Computed values

formula	space group	system	functional	remark	surface formation energy [J/m^2]
HNiOCl	R3m	(010) face, d_slab = 6.5 Å	HSE06	doubtful: it includes the strain energy of another functional's geometry	0.36
Mg₂HfZr₃N₆	C2/m	(010) face, d_slab = 9.5 Å	PBEsol	-	2.51
MgCd₂S₂Se	Imm2	(100) face, d_slab = 6.2 Å	PBEsol+D3	doubtful: it includes the strain energy of another functional's geometry	0.71
Nb₃WC₄	R3̄m	(112̄0) face, d_slab = 4.7 Å	HSE06	doubtful: it includes the strain energy of another functional's geometry	3.22
CaLaZn	I4mm	(110) surface, 12.7 Å film	SG4	doubtful: it includes the strain energy of another functional's geometry	0.78
CaAgF₃	R3c	(112̄0) face, d_slab = 5.9 Å	PBEsol	-	0.36
Ir₂Rh	P3̄m1	(0001) face, d_slab = 6.6 Å	HSEsol	doubtful: it includes the strain energy of another functional's geometry	2.82
Zn5S3Se2	Imm2	(100) surface, 7.7 Å film	r²SCAN	-	0.48